one Ca atom on unsupported monolayer 1H-MoS2 with a 21.8° tilt boundary of pentagon-heptagon pairs, Mo-Mo bonded, at the saddle point for penetration through the sheet
functional: r²SCAN+rVV10
remark: the saddle is unconfirmed
distance from the sheet's mid-plane: 0.00 Å
Bader charge of Ca: 1.10 e
Hirshfeld moment of Ca: 0.07 μB
net spin moment: 0.0 μB
shortest Ca-Mo distance: 2.51 Å
shortest Ca-S distance: 2.60 Å